formula & symmetry & system & functional & remark & energy relative to the P63mc (form 1) phase [meV atom⁻¹] \\
\hline
6H-SiC & P63mc & started as P63mc (form 2) & PET-OMat-S (machine-learned potential) & - & 0.69 \\
2H-ZnS & - & started as wurtzite & PET-MAD-S 1.6 (machine-learned potential) & - & 2.35 \\
HfC & P6$_3$/mmc & - & rSCAN & doubtful: it includes the strain energy of another functional's geometry & -296.7 \\